InGaZnO4 quenched into the amorphous state at 270 K ps⁻¹, In atom (bonded to 5 O; 4.00 Å from the defect) at interstitial H (charge -1; as H on metal; nearest metals In at 1.8 Å, Zn at 2.0 Å, Zn at 2.5 Å, Ga at 3.2 Å and Zn at 3.2 Å) by r2SCAN (remark: such values missed their lab check, which had only other elements; a learned potential made the glass; usually not the lowest form at this charge; includes a lasting rearrangement of the glass) => C_Q(¹¹⁵In) 353 MHz, asymmetry η_Q of the quadrupole coupling tensor 0.17
MeOH adsorbed on amorphous SiO2 with 4.1 OH per nm², coverage 0.69 per nm², intact by r²SCAN+rVV10 (remark: one small patch, and a learned potential made the glass; the surface is metastable, as it has a lower form) => surface deformation energy 0.09 eV, deformation energy of the adsorbate 0.01 eV, interaction term of the adsorption energy, with adsorbate and surface in their deformed geometries -0.99 eV, dispersion component of the adsorption energy from the nonlocal correlation functional -0.17 eV, adsorption ΔZPE 0.07 eV, ω_max of the adsorbate (harmonic) 3610 1/cm